First-principles data

HSE06 predicts that potassium strontium chromium phosphide (KSr$_5$Cr$_8$P$_8$) (No. 38) has a calculated band gap of 0.0 eV.